Calculated properties

Compound, Symmetry, Case, Functional, Remark, Result
ordered K0.5Na0.5F(11-20) surface, "R-3m, #166", 8.7-Å-thick slab, SevenNet-l3i5 (machine-learned potential), -, E_surf 0.42 J m-2
CaMnSi(100) surface, "P4/nmm, #129", 7.8-Å-thick slab, LDA, doubtful: it includes the strain energy of another functional's geometry, E_surf 1.38 J m-2
Al3BAs4, P3m1, "O substituting for As (site 4 of 4), 1 in 16", PBE+D3, -, computed occupied-unoccupied gap 0.000 eV
NiO, Fm-3m, "(001) surface, 6.3 Å film", GGA-PBE, not the ground state, E_surf 0.63 J m-2
monoclinic NaOH(010) surface, "P21/m, #11", 15.2-Å-thick slab, r²SCAN, -, CBM depth below vacuum 1.10 eV
WAlN2, "P3m1, #156", -, MACE-MPA-0 (machine-learned potential), -, elastic constant C44 71.91 GPa; polycrystalline Poisson's ratio ν (Hill average) 0.355; polycrystalline longitudinal sound velocity 6.065 km/s; polycrystalline shear wave velocity 2.873 km/s; Debye characteristic temperature from elastic data 430.8 K
alpha-ZrSi, "Pnma, #62", -, GGA-PBE, -, density of states within about 0.2 eV of the Fermi energy 0.267 states/eV per atom
ordered ZnTe0.25Se0.75, "P-43m, #215", "indium replacing zinc, 1/16 substitution", GGA-PBE, doubtful, cell spin magnetic moment 0.923 μ_B